Simulation summary

## CaPdSeO6 in P312
r2SCAN results
Ca root mean square displacement (1D RMSD) at 0 K: 0.048 Å
Pd root mean square displacement (1D RMSD) at 0 K: 0.030 Å
Se root mean square displacement (1D RMSD) at 0 K: 0.032 Å
O root mean square displacement (1D RMSD) at 0 K: 0.054 Å

## Bi3 O16 V4 Y1 in C222, holes
HSE06 + SOC results
Seebeck coefficient S at T = 600 K and doping concentration 1e+18 cm⁻³: 705 uV/K
Seebeck coefficient S at T = 600 K and doping concentration 1e+19 cm⁻³: 507 uV/K
Seebeck coefficient S at T = 600 K and doping concentration 1e+20 cm⁻³: 309 uV/K
Seebeck coefficient S at T = 600 K and doping concentration 1e+21 cm⁻³: 113 uV/K

## ordered CuAlTe1.5S0.5 in C2, at 600 K
r²SCAN+rVV10 results
phonon frequency at which cumulative κ_lat reaches 50% of the total: 33 cm^-1
phonon frequency at which cumulative κ_lat reaches 90% of the total: 64 cm^-1

## Mg3BN3 in P63/m
r2SCAN results
mean energy of the longitudinal polar phonons: 80 meV